Calculated properties

Within DLPNO-CCSD(T)/CBS//B3LYP-D4 plus ωB97M-V/SMD solvation, the aqueous oxidation of the Si-B bond of SiH2(OH)-BH3⁻ (a cluster model of boron-doped silicon) by H2O2 with HF (3 further explicit waters, etchant at 1 mol/L, its parts already together, one-step oxidation) (remark: this method missed its lab check; the change with temperature is unreliable; another of the molecules may react from a side branch more easily; B3LYP-D4 and ωB97M-V disagree, so the saddle may be misplaced) is found to have a log10 of the Eyring rate per bond in s⁻¹ (80 °C, 1 mol/L of preassociated etchant) of -4.9.

NH₄⁺-assisted Si–N cleavage by aqueous HF₂⁻ in the Si(CH₃)(OH)₂-NHSiH₃ model of SiCN (3 further explicit waters, etchant at 1 mol/L, its parts already together, associative path) was studied in ωB97M-V/C-PCM//B3LYP-D4 (remark: this method missed its lab check; the change with temperature is unreliable; ωB97M-V's Si-N barriers are far below those from measured etch rates), where its log10 of the Eyring rate per bond in s⁻¹ (80 °C, 1 mol/L of preassociated etchant) equals 0.7.

the wet-etch reaction in which aqueous NH₂O⁻ breaks the Si-Si bond of silicon modeled as a SiHF₂-SiH₃ cluster (3 further explicit waters, etchant at 1 mol/L, associative path) was studied in r2SCAN-D4/SMD//B3LYP-D4 (remark: this method missed its lab check; the change with temperature is unreliable), where its log10 of the Eyring rate per bond in s⁻¹ (80 °C, 1 mol/L of etchant) equals 5.7.

Si-N bond scission by aqueous HF in SiF₃-N(SiH₃)₂ (a model cluster for Si3N4) (1 further explicit water, etchant at 1 mol/L, associative path) was studied in ωB97M-V/C-PCM//B3LYP-D4 (remark: this method missed its lab check; the change with temperature is unreliable; ωB97M-V's Si-N barriers are far below those from measured etch rates), where its log10 of the Eyring rate per bond in s⁻¹ (80 °C, 1 mol/L of etchant) equals -0.2.

Within LC-ωPBE-D3(BJ)/SMD//B3LYP-D4, the wet-etch reaction in which aqueous OH⁻ breaks the Si-Si bond of silicon modeled as a Si(OH)₃-SiH₂F cluster (3 further explicit waters, etchant at 1 mol/L, associative path) (remark: this method missed its lab check; the change with temperature is unreliable) is found to have a log10 of the Eyring rate per bond in s⁻¹ (80 °C, 1 mol/L of etchant) of 5.0.

aqueous-phase scission of the Si-N linkage of the cluster Si(NH₂)(OH)₂-NH₂ (model for Si3N4) by HO₂⁻, keeping the anion's O-O bond unbroken (3 further explicit waters, etchant at 1 mol/L, associative path) was studied in r2SCAN-D4/SMD//B3LYP-D4 (remark: this method missed its lab check; the change with temperature is unreliable; ωB97M-V's Si-N barriers are far below those from measured etch rates), where its log10 of the Eyring rate per bond in s⁻¹ (80 °C, 1 mol/L of etchant) equals 7.7.

Within r2SCAN-D4/SMD//B3LYP-D4, H2O attack on the Si–Si bond of the silicon model cluster SiH₃–SiH₃ in aqueous solution (4 further explicit waters, in pure water, associative path) (remark: this method missed its lab check; the change with temperature is unreliable) is found to have a log10 of the Eyring rate per bond in s⁻¹ (80 °C, in pure water) of -6.2 and a log10 of the Eyring rate per bond in s⁻¹ (160 °C, in pure water) of -4.2.

the aqueous cleavage of the Ga-O bond of Ga(OH)2(H2O)-OIn(OH)2(H2O) (a cluster model of an oxide of In, Ga, Zn or Sn, such as IGZO or ITO) by HF2⁻ (3 further explicit waters, etchant at 1 mol/L, a path on which the metal first binds the new group) was studied in PBE0-D3(BJ)/SMD//B3LYP-D4 (remark: this method missed its lab check; the change with temperature is unreliable; rough, as its top isn't a saddle; the metal has fewer neighbors than in many solids, so may react far more easily than its film; the metal may hold too few waters; ωB97M-V's barriers on metals are below measured ones; forms with a further bridge, which can be much lower, were left out), where its log10 of the Eyring rate per bond in s⁻¹ (80 °C, 1 mol/L of etchant) equals 9.4.

Within LC-ωPBE-D3(BJ)/SMD//B3LYP-D4, the aqueous cleavage of the Si-H bond of Si-H at a corner of a ten-atom cage cut from silicon and capped with H, as on a (111) face (a cluster model of silicon) by HF with H3O⁺ (3 further explicit waters, etchant at 1 mol/L, its parts already together, direct path with no adduct) (remark: this method missed its lab check; the change with temperature is unreliable) is found to have a log10 of the Eyring rate per bond in s⁻¹ (80 °C, 1 mol/L of preassociated etchant) of -11.1.

the aqueous cleavage of the Si-O bond of Si(CH3)(OH)2-OSiH3 (a cluster model of a low-k organosilicate) by F⁻ (2 further explicit waters, etchant at 1 mol/L, associative path) was studied in PBE0-D3(BJ)/SMD//B3LYP-D4 (remark: this method missed its lab check; the change with temperature is unreliable), where its log10 of the Eyring rate per bond in s⁻¹ (80 °C, 1 mol/L of etchant) equals 3.7.

breaking of the Si-O bond in Si(C(CH₃)₃)(OH)₂-OSiH₃ by HF in water (a low-k film or silane monolayer modelled as a cluster) (3 further explicit waters, etchant at 1 mol/L, associative path) was studied in r2SCAN-D4/SMD//B3LYP-D4 (remark: this method missed its lab check; the change with temperature is unreliable), where its log10 of the Eyring rate per bond in s⁻¹ (80 °C, 1 mol/L of etchant) equals 0.7.

the GeH₃-SiH₃ + ClO⁻ reaction in aqueous solution (Ge–Si bond oxidation, SiGe cluster model) (3 further explicit waters, etchant at 1 mol/L, one-step oxidation) was studied in LC-ωPBE-D3(BJ)/SMD//B3LYP-D4 (remark: this method missed its lab check; the change with temperature is unreliable; only the oxidant's O transfer was searched, and its Cl transfer may be much faster; ωB97M-V's barriers for Ge and SiGe are far above those from measured etch rates), where its log10 of the Eyring rate per bond in s⁻¹ (80 °C, 1 mol/L of etchant) equals -1.1.